At the MACE-MPA-0 (machine-learned potential) level, a neutral W vacancy defect in Mo₅N₃W (No. 156) (relative to the pure elements, supercell of 36 atoms) shows an E_f of 0.98 eV. According to DFT-r2SCAN, a neutral Mg-on-Zn antisite in MgRh2Zn (P4/mmm) (32-atom cell, from the pure elements) has an E_f of -0.03 eV. At the DFT-r2SCAN level, a neutral La vacancy defect (next to 12 Al, 1 La and 3 Sr) in Al₈La₃Sr (No. 8) (relative to the pure elements, supercell of 36 atoms) shows an E_f of 2.17 eV. According to MACE-MPA-0+D3(BJ) (machine-learned potential), a neutral Cd interstitial in B₃Cd₅ClO₉ (No. 8) (relative to the pure elements, supercell of 36 atoms) has an E_f of 3.08 eV. According to DFT-HSE06, neutral N at an interstitial site in Au₄Ga₃La₂Si (No. 115) (relative to the pure elements, supercell of 30 atoms) (remark: doubtful: it includes the strain energy of another functional's geometry) has an E_f of 0.24 eV. According to DFT-r2SCAN, a neutral La vacancy in La2Pt2Au (P4/mbm) (30-atom cell, from the pure elements) has an E_f of 3.89 eV. According to DFT-r2SCAN, a neutral Ca antisite on the Au site in Au₃Ca₃Mg₂ (No. 162) (relative to the pure elements, supercell of 48 atoms) has an E_f of 2.68 eV. At the DFT (LDA) level, a neutral Al antisite on the La site in Al₂CoLaMg (No. 123) (relative to the pure elements, supercell of 30 atoms) (remark: doubtful: it includes the strain energy of another functional's geometry) shows an E_f of 2.66 eV. According to r²SCAN+rVV10, a neutral Sr vacancy (site 2 of 2) in Sr3Fe2SnO9 (P-3) (45-atom cell, from the pure elements) (remark: doubtful: it includes the strain energy of another functional's geometry) has an E_f of 9.03 eV. At the DFT-r2SCAN level, a neutral Ti-on-Al antisite in TiTcPtAl (F-43m) (32-atom cell, from the pure elements) shows an E_f of 0.51 eV. According to r²SCAN+SOC, a neutral As vacancy defect (site 3 of 4) in As₄In₇P₂Sb (No. 1) (relative to the pure elements, supercell of 42 atoms) (remark: doubtful: it includes the strain energy of another functional's geometry) has an E_f of 2.90 eV. According to DFT-r2SCAN, a neutral Bi vacancy defect in AsBi₂Te (No. 166) (relative to the pure elements, supercell of 32 atoms) has an E_f of -0.26 eV. At the DFT-r2SCAN level, a neutral Rh-on-Y antisite in YRh2Sn (P63/mmc) (32-atom cell, from the pure elements) shows an E_f of 2.94 eV. According to MS-PBEl, a neutral Sr interstitial in CaMoN₄Sr₂ (No. 31) (relative to the pure elements, supercell of 32 atoms) (remark: doubtful: it includes the strain energy of another functional's geometry) has an E_f of 2.72 eV. According to TM, a neutral Sb vacancy (next to 2 Al and 2 Ga) in GaAl3Sb4 (Amm2) (32-atom cell, from the pure elements) (remark: doubtful: it includes the strain energy of another functional's geometry) has an E_f of 3.35 eV. According to MACE-MPA-0 (machine-learned potential), a neutral Sn antisite on the Ag site in AgAuSn (No. 216) (relative to the pure elements, supercell of 24 atoms) has an E_f of -0.31 eV.